Simulation summary

Calculations on Ag2CoAl (space group P3m1) with revTPSS (remark: doubtful) yield a net moment of 0.30 μB/atom.
Calculations on HfFe5Sn2Ge2 (space group Cm) with DFT-r2SCAN yield a net moment of 1.14 μB/atom.
With DFT-PBE, we obtain for cubic La3MnBr3 (space group Pm-3m, No. 221) (AFM stacking of FM (111) layers) a net moment of 0.00 μB/atom.
Calculations on NdCd (space group Pm-3m) (+2% biaxial strain in the (110) plane) with LAK yield a net moment of 1.99 μB/atom.
With DFT-r2SCAN, we obtain for orthorhombic MnSe (manganese selenide) (space group Pmc21, No. 26) a net moment of 0.00 μB/atom.
With rev-vdW-DF2, we obtain for rhombohedral GeMnO3 (space group R-3, No. 148) (constrained to the GeTiO3 lattice) a net moment of 0.60 μB/atom.
Calculations on Fe2CoCu (space group P2/m) (+2.4% biaxial strain in the (001) plane) with LAK yield a net moment of 1.91 μB/atom.
Calculations on tetragonal Fe (iron) (space group I4/mmm, No. 139) (sheared by +3.38% between the [110] and [001] axes) with DFT-r2SCAN yield a net moment of 0.00 μB/atom. Measurements on Fe (bct, I4/mmm) find a saturation moment per atom of 2.2 μB (40 K, 0.8 nm film on MgO(001), Au capped, polarised neutron reflection).
With DFT-PBE, we obtain for rhombohedral CoAl4 (space group R-3m, No. 166) a net moment of 0.11 μB/atom.
Calculations on hexagonal W3Co3Ge2Si (space group P-62m, No. 189) with DFT-PBEsol yield a net moment of 0.24 μB/atom.
Calculations on an ultrathin sheet of VAsBr (constrained to the TaAsBr lattice) with MS2 yield a net moment of 0.33 μB/atom.
Calculations on Ti3VO8 (space group C2/m) (-1.5% uniaxial strain along [010]) with DFT-PBEsol yield a net moment of 0.08 μB/atom.
Calculations on cubic Fe5Pt3 (space group Im-3m, No. 229) with DFT-PBE yield a net moment of 1.97 μB/atom.
Calculations on tetragonal SrBi2TiO6 (space group P4/mmm, No. 123) with DFT (LDA) yield a net moment of 0.19 μB/atom.
Calculations on Cu3Au-type PtNi3 with DFT-PBEsol yield a net moment of 0.60 μB/atom. Experiment gives PtNi3 (Pm-3m) a saturation moment per atom of 0.38 μB (Cu3Au type (L1_2), ordered, annealed, ordered; extrapolated to 0 K).
With DFT-PBEsol, we obtain for trigonal CrMoCN (space group P3m1, No. 156) ((0001) plane strained biaxially by +1%) a net moment of 0.18 μB/atom.